Simulation summary

Q: What does PET-OMat-S (machine-learned potential) give for SnSiO4 (C2) (+2% uniaxial strain along [100])?
A: The E(ε) − E(0) is 0.785 meV per atom and the stress along the uniaxial loading direction (positive for tension) is 0.684 GPa.

Q: What does GFN1-xTB (tight binding) give for In3GaN4 (Pm) (+1% biaxial strain in the (010) plane)?
A: The E(ε) − E(0) is 1.569 meV per atom and the average in-plane normal stress (+ tensile, − compressive) is 1.410 GPa.

Task: estimate the PET-OMAD-S+D3(BJ) (machine-learned potential) result for a two-dimensional crystal of LiBiCl4 (+1.5% biaxial strain in its plane).
Answer: E(ε) − E(0) 1.526 meV per atom and average in-plane stress (tensile positive) 0.374 N/m

Q: What does PET-MAD-S 1.6 (machine-learned potential) give for ordered Sn0.3125Ge0.0625Si0.625 (P2) (-1% biaxial strain in the (100) plane)?
A: The E(ε) − E(0) is 1.582 meV per atom and the average in-plane normal stress (+ tensile, − compressive) is -1.066 GPa.

Task: estimate the DFT (PBEsol) result for GeSi7 (Pm) (+1.5% shear strain between [010] and [100]).
Answer: E(ε) − E(0) 0.665 meV per atom and τ 0.696 GPa

Q: What does DFT-LDA give for GeSi2O6 (C2) (-0.8% uniaxial strain along [001])?
A: The E(ε) − E(0) is 0.238 meV per atom and the stress along the uniaxial loading direction (positive for tension) is -0.832 GPa.

Task: estimate the r2SCAN+D3(BJ) result for 2H-tin(IV) sulfide (P-3m1) (+1.5% shear strain between [11-20] and [1-100]).
Answer: E(ε) − E(0) 0.806 meV per atom and τ 0.754 GPa

Q: What does MACE-MPA-0 (machine-learned potential) give for TlTaO4 (Cmc2_1) (-1.6% biaxial strain in the (001) plane)?
A: The E(ε) − E(0) is 4.850 meV per atom and the average in-plane normal stress (+ tensile, − compressive) is -3.345 GPa.

Q: What does PET-OMAD-S (machine-learned potential) give for LaIrP (I41md) (-0.75% biaxial strain in the (110) plane)?
A: The E(ε) − E(0) is 0.986 meV per atom and the average in-plane normal stress (+ tensile, − compressive) is -1.066 GPa.

Q: What does DFT (PBEsol) give for a two-dimensional crystal of MoS2 (molybdenum(IV) sulfide) (+1% biaxial strain in its plane)?
A: The E(ε) − E(0) is 2.693 meV per atom and the average in-plane stress (tensile positive) is 1.669 N/m.

Task: estimate the MACE-MPA-0 (machine-learned potential) result for Ba2PdO3 (Immm) (+1.5% biaxial strain in the (001) plane).
Answer: E(ε) − E(0) 3.215 meV per atom and average in-plane normal stress (+ tensile, − compressive) 1.827 GPa

Task: estimate the GFN1-xTB (tight binding) result for a two-dimensional crystal of ZrSSe (+0.5% biaxial strain in its plane).
Answer: E(ε) − E(0) 0.427 meV per atom and average in-plane stress (tensile positive) 0.319 N/m

Task: estimate the GFN1-xTB (tight binding) result for Ga2O3 (gallia) (R-3) (-1.2% uniaxial strain along [0001]).
Answer: E(ε) − E(0) 0.718 meV per atom and stress along the uniaxial loading direction (positive for tension) -1.782 GPa

Task: estimate the AM05 result for a sheet of GaSe (+1.2% biaxial strain in its plane).
Answer: E(ε) − E(0) 2.505 meV per atom and average in-plane stress (tensile positive) 0.996 N/m

Q: What does GFN1-xTB (tight binding) give for ordered AlP0.5As0.5 (P-4m2) (+2.4% biaxial strain in the (001) plane)?
A: The E(ε) − E(0) is 6.710 meV per atom and the average in-plane normal stress (+ tensile, − compressive) is 2.011 GPa.

Task: estimate the GFN1-xTB (tight binding) result for ordered Ga1.5Al0.5O3 (R3) (+1% biaxial strain in the (0001) plane).
Answer: E(ε) − E(0) 1.923 meV per atom and average in-plane normal stress (+ tensile, − compressive) 2.925 GPa

Q: What does PET-OMat-S (machine-learned potential) give for SiO2 (P6422) (+1.5% biaxial strain in the (0001) plane)?
A: The E(ε) − E(0) is 2.919 meV per atom and the average in-plane normal stress (+ tensile, − compressive) is 2.236 GPa.

Q: What does DFT (PBEsol) give for Ag3BO3 (R32) (-1.2% uniaxial strain along [0001])?
A: The E(ε) − E(0) is 0.386 meV per atom and the stress along the uniaxial loading direction (positive for tension) is -0.624 GPa.

Q: What does GFN1-xTB (tight binding) give for ordered Zr0.2Ti0.8N (I4/m) (+1.2% uniaxial strain along [100])?
A: The E(ε) − E(0) is 1.358 meV per atom and the stress along the uniaxial loading direction (positive for tension) is 3.448 GPa.

Q: What does MACE-MPA-0 (machine-learned potential) give for GeSi5 (Pm) (+1.2% shear strain between [010] and [001])?
A: The E(ε) − E(0) is 0.385 meV per atom and the τ is 0.492 GPa.

Q: What does PET-OMat-S (machine-learned potential) give for CsRbSnI6 (F-43m) (-1.5% biaxial strain in the (111) plane)?
A: The E(ε) − E(0) is 1.224 meV per atom and the average in-plane normal stress (+ tensile, − compressive) is -0.269 GPa.

Task: estimate the MACE-MPA-0 (machine-learned potential) result for Li2SbOF5 (P3_1) (-1.6% biaxial strain in the (0001) plane).
Answer: E(ε) − E(0) 1.629 meV per atom and average in-plane normal stress (+ tensile, − compressive) -1.446 GPa

Task: estimate the DFT (PBE) result for ordered Si0.5Ge0.25Sn0.25 (P3m1) (+2.25% uniaxial strain along [11-20]).
Answer: E(ε) − E(0) 4.177 meV per atom and stress along the uniaxial loading direction (positive for tension) 2.383 GPa

Task: estimate the DFT (PBE) result for rutile titania (+1.2% biaxial strain in the (100) plane).
Answer: E(ε) − E(0) 2.948 meV per atom and average in-plane normal stress (+ tensile, − compressive) 3.686 GPa